First-principles data

Al3AgNi2 (P3m1), neutral Ni-on-Ag antisite defect (Ni_Ag), supercell size: 24 atoms | optB86b-vdW | DOS near EF (about ±0.4 eV) 0.522 states/eV per atom
Y6FeTe2 (P-62m), Se substituting for Te, 1 in 6 | SCAN+rVV10 | DOS near EF (about ±0.4 eV) 0.857 states/eV per atom | degree of spin polarisation around EF 9.13 % | total magnetization of the cell 5.34 μ_B | maximum local spin moment 2.509 μ_B
SnAuPd4Cu2 (Amm2) | r2SCAN meta-GGA | DOS near EF (about ±0.4 eV) 0.333 states/eV per atom | mixing energy relative to Cu6AuSn and Pd6AuSn in the P-6m2 structure -87.84 meV atom⁻¹
Ir3Ti (P6_3/mmc), Mo-for-Ti substitution (Mo_Ti), on 1 of 6 sublattice sites | TM | DOS near EF (about ±0.4 eV) 0.724 states/eV per atom
Hf2Ru6C (Fm-3m), neutral Ru vacancy, 36-atom cell | r2SCAN meta-GGA | DOS near EF (about ±0.4 eV) 0.879 states/eV per atom
MnPdTe2 (R3m), Bi substituting for Te (next to 3 Mn and 1 Pd), 1 in 14 | r2SCAN+rVV10 | DOS near EF (about ±0.4 eV) 0.482 states/eV per atom | degree of spin polarisation around EF 19.44 % | total magnetization of the cell 25.71 μ_B | maximum local spin moment 4.132 μ_B
TaNb2W5 (I4/mmm) | DFT (PBEsol) | DOS near EF (about ±0.4 eV) 0.508 states/eV per atom
Pd4GeSe8 (R-3m), neutral Pd monovacancy (V_Pd) (site 2 of 2), supercell size: 26 atoms | HSE12 | DOS near EF (about ±0.4 eV) 0.253 states/eV per atom